Formula & Method & Remark & Cell pressure [GPa] \\
\hline
Si–C glass (5 at.% Si and 95 at.% C, ρ = 3.284 g/cm³) & r²SCAN+rVV10 & a learned potential made the glass & 7.4 \\
B-H glass (41 at.% H, balance B, ρ = 1.820 g/cm³) & r²SCAN+rVV10 & a learned potential made the glass; the glass is under strong stress & 13.7 \\
amorphous C43H32B25 at 2.374 g/cm³ & r²SCAN+rVV10 & a learned potential made the glass; the glass is under strong stress & 21.1 \\
amorphous Si95N5 at 2.297 g/cm³ & r²SCAN+rVV10 & a learned potential made the glass & -0.8 \\